DFT results

compound  symmetry  functional  result
Y4MgMn3O12  P-1  r2SCAN+U  principal component of the electric field gradient at the magnesium site -0.91 ×10²¹ V/m²; ηQ(Mg) 0.95; magnitude of e²qQ/h at the Mg site 4.40 MHz; highest NQR transition frequency for Mg 1.17 MHz
monoclinic Rb5InBr6  C2/m, no. 12  r2SCAN+rVV10  nearest-neighbour bond length d(In–Br) 3.34 Å; nearest-neighbour bond length d(Rb–Br) 3.39 Å